DFT results

Q: What does r²SCAN give for L12 Mn3Ge (Pm-3m)?
A: The enthalpy of formation is -0.13 eV/atom.

Q: What does r²SCANh give for SrCu2SiSe4 (C2)?
A: The enthalpy of formation is -0.91 eV/atom.